| Formula | Space group | Theory | Fermi-level DOS including spin-orbit effects [per eV per atom] |
|---|---|---|---|
| PuLi3N3 | I4/mmm, No. 139 | DFT (r2SCAN) | 0.06 |